Computed values

| Compound | Space group | Theory | Result |
|---|---|---|---|
| SrPbO3 | C2/m | HSE06 hybrid DFT | Pb–neighbour distance averaged over the 6 closest atoms 2.206 angstrom |
| intermetallic Fe2InPb | Imm2, orthorhombic | r2SCAN meta-GGA | Pb–neighbour distance averaged over the 6 closest atoms 2.730 angstrom |
| SnPbS4 (tin lead sulfide) | P21/c, monoclinic | HSE06 hybrid DFT | Pb–neighbour distance averaged over the 6 closest atoms 2.992 angstrom; Sn–neighbour distance averaged over the 6 closest atoms 2.934 angstrom |
| PbHfO3 (lead hafnium oxide) | C2/m, monoclinic | HSE06 hybrid DFT | Pb–neighbour distance averaged over the 6 closest atoms 2.628 angstrom |
| Sn3Pb2SeTe4 | C2/m | r2SCAN meta-GGA | Pb–neighbour distance averaged over the 6 closest atoms 3.225 angstrom; Sn–neighbour distance averaged over the 6 closest atoms 3.158 angstrom |
| CdPbSe2 (cadmium lead selenide) | C2/m, monoclinic | GGA-PBEsol | Pb–neighbour distance averaged over the 6 closest atoms 3.013 angstrom; Cd–neighbour distance averaged over the 6 closest atoms 2.864 angstrom |
| Sn4PbSeTe4 | Cm, monoclinic | r2SCAN meta-GGA | Pb–neighbour distance averaged over the 6 closest atoms 3.224 angstrom; Sn–neighbour distance averaged over the 6 closest atoms 3.191 angstrom |
| Ca3Sn2PbSe6 (calcium tin lead selenide) | C2/m, monoclinic | r2SCAN meta-GGA | Pb–neighbour distance averaged over the 6 closest atoms 3.037 angstrom; Sn–neighbour distance averaged over the 6 closest atoms 2.993 angstrom |